Calculated properties

orthorhombic Hf₆MoCu in Pmmm, with the lattice vectors of Ti₆MoCu; GGA-PBEsol; density of states within about 0.2 eV of the Fermi level: 0.818 states/eV per atom; shear modulus (Hill average): 82.72 GPa; Young's modulus (Hill average): 223.9 GPa; Poisson's ratio (Hill average): 0.354; longitudinal speed of sound in a polycrystal: 4.721 km/s; transverse speed of sound in a polycrystal: 2.247 km/s
rhombohedral HgZn₆S₇ in R3m; HSE; computed band gap: 2.0 eV
monoclinic disodium cyanamide in C2/m; HSE; volume: 13 Å³ per atom
monoclinic NaFeHfTe₄ in Cm; HISS; largest spin moment on one atom: 2.236 μB
hexagonal nitrogen in P6₃/mmc, (0001) biaxial strain, ε = +2%; GLLB-SC (remark: doubtful); hole mass (harmonic mean over directions): 3.348 m_e
VNi7Ge2 in I4/mmm, at 6 GPa; AM05; density of states within about 0.2 eV of the Fermi level: 0.414 states/eV per atom
tetragonal Hf₃Au₅ in P4/mmm; SevenNet-0 (machine-learned potential); formation energy: -0.6 eV per atom
Ca7Bi3O2 in I4/mmm, on the lattice of Sr7Bi3O2; GGA-PBEsol; elastic constant C33: 22.04 GPa; elastic constant C44: 15.43 GPa; Poisson's ratio (Hill average): 0.200; longitudinal speed of sound in a polycrystal: 2.851 km/s; transverse speed of sound in a polycrystal: 1.745 km/s; elastic Debye temperature: 185.8 K
tetragonal BeCu₂PbSe₄ in I4̄2m; LDA; density of states within about 0.2 eV of the Fermi level: 0.398 states/eV per atom
hexagonal FeNiSb in P6̄2m; HSE (remark: not the ground state); density of states within about 0.2 eV of the Fermi level: 0.205 states/eV per atom; spin polarisation near the Fermi level: 47.88 %; largest spin moment on one atom: 3.150 μB
tetragonal Rb₂NiCl₅ in I4mm; GGA-PBEsol (remark: without LO-TO splitting); highest zone-center phonon frequency: 361 cm⁻¹
hexagonal IrGe in P6₃/mmc; SCAN; density of states within about 0.2 eV of the Fermi level: 0.342 states/eV per atom; mean Fermi velocity: 8.858 10⁵ m/s
tetragonal Sr₆AgIn in I4/mmm, uniaxial [110] strain of +1.5%; r²SCAN; density of states within about 0.2 eV of the Fermi level: 0.947 states/eV per atom; energy relative to the unstrained cell: 0.491 meV/atom; uniaxial stress, positive in tension: 0.354 GPa
tetragonal PuIr₂Si₂ in P4/nmm, uniaxial [110] strain of +1.5%; GGA-PBEsol (remark: not the ground state); lattice constant a: 4.110 Å; lattice constant c: 9.791 Å; density: 13.75 g/cm³; mean distance to the nearest neighbour: 2.530 Å; shortest distance from Si to its first shell of neighbours: 2.365 Å; longest distance from Si to its first shell of neighbours: 2.419 Å
trigonal RuIr in P3̄m1; r²SCAN; mean Fermi velocity: 5.378 10⁵ m/s
trigonal silica in P3̄m1; AFQMC; cohesive energy: 6.157 eV/atom [measured: SiO2 (α-tridymite): cohesive energy 6.3675 eV per atom (0 K)]